Simulation summary

According to r2SCAN+U, the rubidium iron fluoride RbFeF₄ (space group #57) has a hole mass (along c) of 6.1 m_e, a hole mass (along b) of 12 m_e and a hole mass (along a) of 32 m_e.
At the r2SCAN+U level, TlBi2CrO6 (space group R3) shows a hole mass (in the ab plane) of 2.4 m_e and a hole mass (along c) of 5.4 m_e.
According to r2SCAN+U, the silver nickel indium fluoride AgNiInF₆ (space group #163) has a hole mass (in the ab plane) of 11 m_e and a hole mass (along c) of 7.0 m_e.
At the r2SCAN+rVV10 level, C₁₅H₁₅NO₃ (space group #4) shows a hole mass (along b) of 8.2 m_e and a hole mass (at 2° from the normal to the bc plane) of 26 m_e.
At the DFT-r2SCAN level, HfLiNO (space group #123) shows a hole mass (in the ab plane) of 0.16 m_e and a hole mass (along c) of 1.8 m_e.
At the DFT-r2SCAN level, Bi₃O₇Sb (space group #2) shows a hole mass (at 5° from the normal to the bc plane) of 2.5 m_e, a hole mass (at 4° from [01−1]) of 3.3 m_e and a hole mass (at 5° from [011]) of 5.2 m_e.
According to DFT-r2SCAN, the potassium thorium neptunium nitride K₃Th₂NpN₆ (space group #12) has a hole mass (along b) of 0.98 m_e and a hole mass (along a) of 0.99 m_e.
According to r2SCAN+U, Tutton salt Rb₂Mn(SeO₄)₂·6H₂O has a hole mass (at 5° from a) of 25 m_e.